Simulation summary

When Ni9RhIr2 (space group C2/m) is calculated with r²SCAN, the theoretical band gap Eg is 0.00 eV.